Formula  Space group  Theory  Result
CaCd2C3N6  C2/m  r2SCAN  average distance between Cd and its 6 nearest neighbours 2.386 Å; average distance between Ca and its 6 nearest neighbours 2.446 Å
CdGe2Sn3Se6  C2/m  r2SCAN  average distance between Cd and its 6 nearest neighbours 2.930 Å; average distance between Ge and its 6 nearest neighbours 2.936 Å